First-principles data

When the V_Zn-Sn_Zn associate in zinc oxide ZnO (charge +1, spin 1/2, about C1 symmetry, nucleus: Zn with 4 O at 1.93 to 2.01 Å, 2.01 Å from the atom with the most spin) is calculated with PBEsol on HSE06 geometries, the quadrupole coupling eQVzz/h of ⁶⁷Zn is 8.59 MHz and the net spin on the atom (in its Voronoi cell) is 0.017 electrons.
When the gas-phase reaction RuF3 + NH3 → RuF2(NH2) + HF is calculated with CCSD(T)//PBE0-D3(BJ) (remark: not checked against measurements; a ground state's spin is unsure; the program warned about an electronic state), the reaction enthalpy at 298 K is 20.8 kJ/mol.
When H₂O adsorbed on the Co/Si-terminated CoSi₂(110) surface is calculated with rev-vdW-DF2 (remark: this method missed its lab check), the adsorption energy (negative if bound) is -0.50 eV.
When an In atom (bonded to 5 O; 2.02 Å from the defect) at an O vacancy (charge +2; the missing O was bonded to 2 In and 1 Zn; nearest metals Zn at 2.0 Å, In at 2.0 Å, In at 2.6 Å, Ga at 3.1 Å and Ga at 3.2 Å) in InGaZnO₄ quenched into the amorphous state at 270 K ps⁻¹ is calculated with r²SCAN (remark: such values missed their lab check, which had only other elements; a learned potential made the glass; the sign means little, as η is near 1), the quadrupole coupling C_Q of ¹¹⁵In is 130 MHz and the field-gradient asymmetry η is 0.96.
We ran r²SCAN+rVV10 on polar orthorhombic (Pca21) HfO2 with Al on 6.25% of the cation sites and V on 6.25% of the cation sites (stress-free, one quasi-random Hf28Al2V2O64 cell) and found that its effective coordination number of Al is 5.6, its mean bond length of Al is 1.941 Å, its effective coordination number of Hf is 6.3, its mean bond length of Hf is 2.111 Å, its effective coordination number of V is 5.0 and its mean bond length of V is 1.846 Å.
When the band of the symmetric C-H stretch of CH3 bonded to Si (2 modes per cell) at the reacting site after the step O-H* + SiMe3Cl → O-SiMe2Cl* + CH4 on amorphous SiO₂ with a surface OH density of 4.1 nm⁻² (1.5 nm² cell) is calculated with PBEsol (remark: not checked against measurements; one small patch, and a learned potential made the glass; the product may have lower forms), the infrared intensity (per cell, field normal to the surface) is 0.2 km/mol.
When V_O defect in amorphous In-Ga-Zn oxide, In/Ga/Zn = 2/1/3 is calculated with r²SCAN (remark: a learned potential made the glass; not checked against measurements; the RPA puts such levels lower in energy; leaves out sites that trap nothing; some of its traps are shallow in r2SCAN, and may ionise in a larger cell), the standard deviation over sites of the transition level (+2/0) is 0.34 eV, the standard deviation over sites of the transition level (+2/0, after any downhill hop at each charge) is 0.30 eV and the standard deviation over sites of the transition level (+2/0, with both charges kept at one site) is 0.27 eV.
We ran harmonic transition-state theory on r²SCAN+rVV10//rev-vdW-DF2 on the reaction Si2H6* + Br* → SiH3SiH2* + HBr* on Si-terminated C54-TiSi2(111) precovered with 8.8 Br per nm² (1.36 nm² cell) (remark: the same calculation in rev-vdW-DF2 missed its lab check on clean surfaces' barriers; the surface itself rearranges; the layer has a lower arrangement that the search missed; the barrier may be too high, as the path starts above the reactants' lowest state; the layer rearranges into a lower form than its reference; the search may have missed a lower arrangement of the layer; may include a further rebuilding of the surface; the layer is metastable) and found that its log10 of the forward rate constant in s⁻¹ (200 °C, per site at unit coverages) is -11.0, its log10 of the forward rate constant in s⁻¹ (300 °C, per site at unit coverages) is -7.1 and its log10 of the forward rate constant in s⁻¹ (400 °C, per site at unit coverages) is -4.4.